Within rev-vdW-DF2, HCOOH adsorbed on Mo(110) precovered with 2.7 N(CH3)2 per nm² (1.12 nm² cell) is found to have a shortest O-Mo distance (adsorbate O, surface Mo) of 2.15 Å, a shortest C-Mo distance (adsorbate C, surface Mo) of 2.21 Å, a r<sub>max</sub>(O–C), adsorbate-internal bonds of 1.49 Å, a d_C–H of the adsorbed species of 1.11 Å and a d_O–H of the adsorbed species of 0.98 Å.